Computed values

hexagonal cobalt (space group P6$_{3}$/mmc, no. 194), cleavage along a (0001) plane doped with Se at Co sites, 4.78 Se atoms/nm² (1 per 4 primitive surface cells), charge-neutral supercell, cleaved between atomic layers 1.98 Å apart | PBEsol | rigid decohesion energy at an opening of 0.25 Å 0.336 J/m^2 | rigid decohesion energy at an opening of 0.45 Å 0.842 J/m^2 | rigid decohesion energy at an opening of 0.51 Å 1.005 J/m^2 | rigid decohesion energy at an opening of 0.65 Å 1.381 J/m^2 | rigid decohesion energy at an opening of 0.9 Å 1.991 J/m^2 | rigid decohesion energy at an opening of 1.4 Å 2.864 J/m^2
cubic aluminum (space group Fm$\bar{3}$m, no. 225), cleavage along a (111) plane doped with Pt at Al sites, 3.63 Pt atoms/nm² (1 per 4 primitive surface cells), charge-neutral supercell, cleaved between atomic layers 2.30 Å apart | r2SCAN | rigid decohesion energy at an opening of 0.25 Å 0.183 J/m^2 | rigid decohesion energy at an opening of 0.45 Å 0.465 J/m^2 | rigid decohesion energy at an opening of 0.65 Å 0.760 J/m^2 | rigid decohesion energy at an opening of 0.9 Å 1.074 J/m^2 | rigid decohesion energy at an opening of 1.4 Å 1.482 J/m^2 | rigid decohesion energy at an opening of 2.2 Å 1.792 J/m^2
cubic copper (space group Fm$\bar{3}$m, no. 225), cleavage along a (111) plane doped with Ta at Cu sites, 4.52 Ta atoms/nm² (1 per 4 primitive surface cells), charge-neutral supercell, cleaved between atomic layers 2.06 Å apart | r2SCAN | rigid decohesion energy at an opening of 2.2 Å 2.966 J/m^2 | unrelaxed cleavage energy at full separation 3.233 J/m^2
cubic silicon (space group Fd$\bar{3}$m, no. 227), cleavage fracture on (100) planes, split where the atomic layer spacing is 1.36 Å | r2SCAN | rigid decohesion energy at an opening of 1.4 Å 3.471 J/m^2 | rigid decohesion energy at an opening of 1.9 Å 4.157 J/m^2 | rigid decohesion energy at an opening of 2.6 Å 4.605 J/m^2 | rigid decohesion energy at an opening of 3.6 Å 4.822 J/m^2 | unrelaxed cleavage energy at full separation 4.861 J/m^2
tetragonal tungsten disilicide (space group I4/mmm, no. 139), cleavage fracture on (103) planes, C11b phase, cleavage at an interlayer spacing of 2.00 Å, mixed W/Si termination on both faces | r2SCAN | rigid decohesion energy at an opening of 1.05 Å 3.842 J/m^2 | rigid decohesion energy at an opening of 1.4 Å 4.630 J/m^2 | rigid decohesion energy at an opening of 1.9 Å 5.098 J/m^2 | rigid decohesion energy at an opening of 2.6 Å 5.331 J/m^2 | rigid decohesion energy at an opening of 3.6 Å 5.445 J/m^2 | unrelaxed cleavage energy at full separation 5.491 J/m^2
hexagonal ruthenium metal (space group P6$_{3}$/mmc, no. 194), cleavage along a (0001) plane doped with S at Ru sites, 3.95 S atoms/nm² (1 per 4 primitive surface cells), charge-neutral supercell, cleaved between atomic layers 2.13 Å apart | r2SCAN | rigid decohesion energy at an opening of 0.25 Å 0.378 J/m^2 | rigid decohesion energy at an opening of 0.45 Å 0.935 J/m^2 | rigid decohesion energy at an opening of 0.49 Å 1.052 J/m^2 | rigid decohesion energy at an opening of 0.65 Å 1.517 J/m^2 | rigid decohesion energy at an opening of 0.9 Å 2.188 J/m^2 | rigid decohesion energy at an opening of 1.4 Å 3.198 J/m^2
hexagonal aluminum nitride (space group P6$_{3}$mc, no. 186), cleavage along a (10$\bar{1}$0) plane decorated with Li interstitials, WZ phase, Li coverage of the plane 1.62 nm⁻² = 1 per 4 primitive surface cells, cell charge q = 0, interlayer distance at the cut 1.79 Å, both surfaces Al–N terminated | r2SCAN | unrelaxed cleavage energy at full separation 4.963 J/m^2